Simulation summary

At the dielectric-dependent range-separated hybrid r2SCAN level, Se on In's site in free-standing monolayer InSe (remark: such values missed their lab check) shows a donor level (+/0) above E_v of 0.98 eV, a donor level (+/0) below E_c of 2.20 eV, a defect level ε(+1/0) with respect to the vacuum level of -5.97 eV, an acceptor level (0/-) above E_v of 1.58 eV, an acceptor level (0/-) below E_c of 1.60 eV and a defect level ε(0/-1) with respect to the vacuum level of -5.37 eV.

At the r2SCAN with HSE06 band edges level, a Pt dopant on an Al site (PtAl) in CuAu-ordered Ga0.5Al0.5As (P-4m2, tetragonal) (chemically ordered alloy) (remark: spin-orbit coupling matters here, and is left out; less sure for a partly filled d or f shell) shows a donor level (+/0) above E_v of 0.45 eV, a donor level (+/0) below E_c of 1.39 eV, an acceptor level (0/-) above E_v of 0.89 eV and an acceptor level (0/-) below E_c of 0.96 eV.

According to DD-PBE0 on r2SCAN geometries, atomic Ru incorporated interstitially in silicon-rich a-SiN:H ([H] = 13 at.%) (mean of per-cell minimum-energy sites) (remark: not checked against measurements; the glass is a bond-switching model) has a double donor level (2+/+) above E_v of 0.88 eV, a donor level (+/0) above E_v of 0.98 eV and an acceptor level (0/-) above E_v of 3.20 eV.

At the DFT-HSE06 level, a Si dopant on a Cu site (SiCu) in cuprite (Cu2O) (remark: spin-orbit coupling matters here, and is left out; a charge may not be stable) shows a double donor level (2+/+) above E_v of 0.02 eV and a double donor level (2+/+) below E_c of 2.01 eV.

According to DD-RSH-CAM, a Na dopant on an As site (NaAs) in monoclinic As2Se3 (C2/m, monoclinic) (at the 4i position with 3 Se nearest neighbours at 2.47 Å on average) (remark: this method missed its lab check) has a transition level (0/2-) above E_v of 0.20 eV and a transition level (0/2-) below E_c of 0.74 eV.

According to HISS, an O vacancy (VO) in monoclinic ZnGaInO4 (P2/m, monoclinic) (cations ordered, O site, first shell of 3 In + 1 Zn with mean distance 2.12 Å, m_tot = 1 μB at q = +1 and 0 μB at q = 0, metastable (not lowest-energy) state at q = 0) (remark: one charge is never the lowest (negative U); this method missed its lab check) has a donor level (+/0) above E_v of 3.14 eV and a donor level (+/0) below E_c of 0.90 eV.

At the dielectric-dependent range-separated hybrid r2SCAN level, H-adatom-decorated Zr_Mo in isolated 1L 2H-MoS2 (remark: the same atoms are lower as another defect; such values missed their lab check) shows a donor level (+/0) above E_v of 0.24 eV, a donor level (+/0) below E_c of 2.52 eV, a defect level ε(+1/0) with respect to the vacuum level of -6.42 eV, an acceptor level (0/-) above E_v of 1.16 eV, an acceptor level (0/-) below E_c of 1.59 eV and a defect level ε(0/-1) with respect to the vacuum level of -5.49 eV.

According to DFT-HSE06, a Co dopant on a Zr site (CoZr) in baddeleyite (ZrO2) (net magnetization 5 μB (q = 0), 4 μB (q = -1)) has an acceptor level (0/-) above E_v of 0.90 eV and an acceptor level (0/-) below E_c of 4.39 eV.